First-principles data

At the LDA level, strontium-doped Hf0.75Zr0.25O2 in the polar Pca2_1 phase, Sr on 6.25% of cation sites with compensating V_O on 3.12% of O sites (zero external stress, random alloy modelled by one Hf23Zr7Sr2O62 SQS) shows a mean static k value at fixed strain of 22.0, an εa at fixed strain (static, long axis) of 19.9, a b-axis static k value at fixed strain of 22.7 and an ε33^S (static, polar axis c) of 23.2.

According to rev-vdW-DF2, the BHOC(CH3)(CHC(CH3)(O)) adsorbate on Mo(110) has a longest O-C bond length in the adsorbate of 1.46 angstrom and a max. C-C bond length (adsorbate) of 1.51 angstrom.

At the r²SCAN+rVV10//rev-vdW-DF2 level, the reaction CH2CH* → C2H2* + H* on Ru(10-15) (remark: the same calculation in rev-vdW-DF2 missed its lab check) shows an activation energy (Ea) relative to the adsorbed reactant state of 0.36 eV.

According to RPBE//rev-vdW-DF2, a layer of adsorbed CH3C on aluminum-terminated Al3Ta (110) (slab cell with a surface area of 1.4 nm²) (remark: not checked against measurements; lies above a mixture of thinner and denser layers in rev-vdW-DF2) has a ΔEf per adsorbate at 5.0 nm^-2 vs. CH4(g) and H2(g), mean of 2.95 eV.

At the ωB97M-V//r²SCAN+rVV10 level, the etch step CF4(g) → CF3 (on 1 Hf and 1 O) + F (on 2 Hf) (CF4 breaking its C-F bond) on bare m-HfO2(001) surface (1.06 nm² slab cell) (remark: not checked against measurements; the surface is metastable, as it has a lower form) shows an activation barrier relative to the adsorbed state of 1.73 eV, a ΔETS (relative to the separated reactants) of 1.36 eV, an activation barrier in the reverse direction of 4.42 eV and an overall activation barrier (maximum energy increase from any state to a subsequent one) of 1.73 eV.

According to PBEsol, wurtzite GaN with Sr on 4.17% of the cation sites and Zr on 4.17% of the cation sites (stress-free, one quasi-random Ga44Sr2Zr2N48 cell, single domain) (remark: the same calculation in r2SCAN+rVV10 missed its lab check) has a d33 piezoelectric coefficient of 4.3 pm/V, a d31 piezoelectric coefficient of -2.0 pm/V, a d15 piezoelectric coefficient of -3.8 pm/V and an effective d33,f of a film clamped by its substrate, along c of 3.00 pm/V.

According to transition-state theory on optB88-vdW//r²SCAN+rVV10, tricarbonyl(trimethylenemethane)ruthenium adsorbed on a full inhibitor layer of 3-hexyne (bound by hexyne → C6H9* + H*; 2.6 per nm²), less one molecule per cell, on bare C54-TiSi2(001) slab (surface cell area 1.57 nm², p = 10 Pa) (remark: not checked against measurements; the slab has a lower form; with estimated vibrations) has a log10 θ_mol,eq (fractional, non-reactive) at 250 °C of -4.7.

According to r²SCAN+rVV10, the reaction O-H* + Hf(NEtMe)4 → O-Hf(NEtMe)3* + HNEtMe (Hf(NEtMe)4 = tetrakis(ethylmethylamido)hafnium) on a-Ta2O5 with an OH site density of 4.7 sites/nm² (in-plane cell area 1.27 nm²) (remark: not checked against measurements; one patch of a glass that a learned potential made; the slab has a lower form) has a ΔE_rxn (separated reactants → adsorbed products) of -2.91 eV, a net reaction energy with reactants and products at infinite separation of -1.89 eV and a product desorption energy of 1.02 eV.

At the r²SCAN-D4//ωB97X-D3(BJ) level, the gas-phase ion-pair formation e⁻ + In(tBu)3 → In(tBu)2⁻ + tBu⁺ + e⁻ (remark: not checked against measurements) shows a thermodynamic threshold (T = 0 K) of 7.12 eV.

According to B3LYP-D4/C-PCM with 12 explicit outer waters, [InI(H2O)5]²⁺ in aqueous solution (six-coordinate octahedral, total spin 0) has an In–I bond length (avg.) of 2.783 angstrom, a mean bond length ⟨In–Ow⟩ of 2.235 angstrom, a number of solute–outer water hydrogen bonds with the solute as donor of 10 and a total number of HBs accepted from the outer solvating waters of 2.

At the transition-state theory on optB88-vdW//r²SCAN+rVV10 level, MoO2Cl2 adsorbed on a full inhibitor layer of butyltrihydroxysilane (bound by Si(nBu)(OH)3 + OH* → SiC4H11O3* + H2O; 3.6 per nm²) on amorphous Al2O3 with 7.2 OH per nm² (1.11 nm² cell) (remark: not checked against measurements; one patch of a glass that a learned potential made; the slab has a lower form; with estimated vibrations) shows an Arrhenius desorption activation energy of the intact molecule at 400 °C of 0.70 eV, a log10 k_des (k_des in s⁻¹) for desorption of the intact molecule at 250 °C of 10.5, a log10 k_des (k_des in s⁻¹) for desorption of the intact molecule at 400 °C of 12.1 and a log10 k_des (k_des in s⁻¹) for desorption of the intact molecule at 550 °C of 13.0.

At the r²SCAN on HSE06 geometries level, the point defect P_O in wurtzite ZnO (charge 0, spin 1/2, about C1 symmetry, nucleus: Zn with 3 O at 1.95 to 1.98 Å and 1 P at 2.29 Å, 2.29 Å from the atom with the most spin) shows a quadrupole coupling constant of ⁶⁷Zn of 14.0 MHz and a net unpaired spin inside the atomic Voronoi polyhedron of 0.051 electrons.

At the ωB97M-V/SMD//B3LYP-D4 with no outer waters and a literature proton hydration energy level, [Ag(NH2OH)(H2O)3]⁺(aq) ⇌ [Ag(NH2OH)(OH)](aq) + 2 H2O + H⁺(aq) (ligand, in any protonation state: hydroxylamine) (remark: this method missed its lab check; the method's mean absolute error on like measurements is 4.1 log units) shows a pKa value at 25 °C of 8.7 and a ΔG° of reaction at 25 °C of 49.4 kJ mol⁻¹.

According to LAK on r²SCAN geometries, an O atom (bonded to 3 Ga; 3.99 Å from the defect) at an O vacancy holding one H (charge -1; as H on metal; the missing O was bonded to 1 In, 2 Ga and 1 Zn; nearest metals Ga at 1.9 Å, Ga at 2.2 Å, In at 2.3 Å, Ga at 2.9 Å and Zn at 3.0 Å) in low-density a-InGaZnO4 (ρ = 4.75 g/cm³) (remark: such values missed their lab check; a learned potential made the glass; metals trap two of the electrons, and in HSE06 such forms are almost never as stable as charge +1) has a nuclear quadrupole coupling constant C_Q of ¹⁷O of 4.75 MHz.

According to HSE06 on r²SCAN+rVV10 geometries, layered hexagonal ZnO doped with 16.7 cat% Mg, held flat (film constrained in plane to the (0001) net of the wurtzite phase, equibiaxial strain 0%, alloy modeled by one Zn40Mg8O48 SQS) (remark: not checked against measurements) has a total energy difference with respect to the wurtzite-phase film of 260.6 meV per formula unit.

According to CCSD(T)//ωB97X-D3(BJ), the dissociative attachment process e + MoOFCl → F⁻ + MoOCl in the gas phase (remark: not checked against measurements; some of this molecule's thresholds have a large triples correction) has a thermodynamic threshold (T = 0 K) of 2.24 eV.